Simulation summary

formula  symmetry  theory  result
Eu2VO4  C2/m  r²SCAN+U  width of hyperbolic range 0.46 eV; mean interband ε2 from 800 to 2500 nm 4.7
Br5 La4 Rh1  C2/m, No. 12  r²SCAN+rVV10  formation energy -1.76 eV per atom
Ge1 In1 O6 W1  P4_2nm, No. 102  r²SCAN+U  quadrupole coupling size (Ge) 21.7 MHz; highest NQR line (Ge) 3.40 MHz; field gradient Vzz (W) -16.9 ×10²¹ V/m²; field gradient's asymmetry (W) 0.66
BaCoAl6  P4/mmm  r²SCAN  resistivity times mean free path along worst axis 27.2 ×10⁻¹⁶ Ω m²
Hf2ZrNiPd3As4  Pm  r²SCAN  electrons per atom (filled shells, Hf 5d) 3.0; band centre from the Fermi level (filled shells, Hf 5d) -3.24 eV; electrons per atom (filled shells, Zr 4d) 3.1; band centre from the Fermi level (filled shells, Zr 4d) -3.04 eV; electrons per atom (filled shells, Ni 3d) 8.9; band centre from the Fermi level (filled shells, Ni 3d) -2.06 eV
Mg5 P8  C2/m, No. 12  r²SCAN  formation energy -0.52 eV per atom
Cs2LiV3F12  R-3  r²SCAN+U  shear modulus 25.4 GPa; Young's modulus 64.4 GPa; Poisson ratio 0.27; density 3.90 g/cm³; hydrostatic bulk modulus 45.1 GPa; universal anisotropy index 0.64
NaLiIn2Cl4  P1  r²SCAN+rVV10  electron density of states mass 0.47 m_e; effective density of conduction states at 300 K 8.2e+18 per cm³; distance to the next conduction band 1.46 eV; hole mass 0.44 m_e; hole density of states mass 0.60 m_e; effective density of valence states at 300 K 1.2e+19 per cm³
lanthanum scandate  R-3c, No. 167  r²SCAN  gap slope with pressure 5.4 meV/GPa; theoretical gap slope with log volume -0.88 eV; theoretical least direct gap slope with log volume -0.88 eV; hydrostatic bulk modulus 162 GPa
C6H3KN8O9  P-1  r²SCAN+rVV10  distance to the next valence band 0.16 eV
In2 S1 Se3 Zn1  P1, No. 1  r²SCAN+rVV10  mean Bader basin volume (Zn) 14.4 Å³; mean Bader basin volume (In) 20.2 Å³; mean Bader basin volume (Se) 32.5 Å³; mean Bader basin volume (S) 29.6 Å³
Cl8 Na1 Pu1 Sn2  P-1, No. 2  r²SCAN+rVV10  site moments (Pu) 4.71 μB
Ac2 Fe1 Mg1 O6  C2/m, No. 12  r²SCAN+U  mean spins with what they induce (Fe) 4 μB
Nb3 O24 P6 Ru1  R3, No. 146  r²SCAN  nearest neighbours (P–O) 1.49 Å; nearest neighbours (Nb–O) 1.94 Å; nearest neighbours (Ru–O) 2.02 Å
Mg1 O4 Ru1  Pnc2, No. 30  r²SCAN  resistivity times mean free path along worst axis 95.8 ×10⁻¹⁶ Ω m²
Ta2Se3  C2/m  r²SCAN  volume 20.6 Å³ per atom